compound, case, method, result
α-cristobalite SiO₂(101) with 4.9 Q3 silanols (single Si-OH) per nm², "reaction O-AlCl2* + H → O-AlCl* + HCl (ligand's removal by a hydrogen atom; following O-H* + AlCl3 → O-AlCl2* + HCl; the grafted Al is bonded to one O and one OH of the surface), 1.63 nm² slab cell", r2SCAN+rVV10, d(H–Cl) at the TS (bond formed) 1.43 Å; TS bond length of the Al–Cl bond that is cleaved 2.61 Å; lower bound on the imaginary mode frequency at the first-order saddle point 182 cm⁻¹
Si(001)-2×1:H (otherwise fully H-covered) at +3.0% in-plane strain, "reaction Cl* + H* → HCl(g) (recombinative desorption; both atoms leave one Si atom) with both atoms from the first of two neighbouring top atoms that aren't dimerised (SiH-Cl and SiH-H), 2.51 nm² slab cell", r2SCAN+rVV10, d(H–Cl) at the TS (bond formed) 1.43 Å; TS bond length of the Si–H bond that is cleaved 1.83 Å; TS bond length of the Si–Cl bond that is cleaved 2.91 Å; lower bound on the imaginary mode frequency at the first-order saddle point 109 cm⁻¹
"hydrogen-passivated (2×1) reconstruction of the germanium (001) surface, outside the reaction site", "reaction Cl* + H* → HCl(g) (recombinative desorption; both atoms leave one Ge atom) with both atoms from the first of two neighbouring top atoms that aren't dimerised (GeH-Cl and GeH-H), 2.56 nm² slab cell", r2SCAN+rVV10, d(H–Cl) at the TS (bond formed) 1.57 Å; TS bond length of the Ge–H bond that is cleaved 1.71 Å; TS bond length of the Ge–Cl bond that is cleaved 2.68 Å; lower bound on the imaginary mode frequency at the first-order saddle point 673 cm⁻¹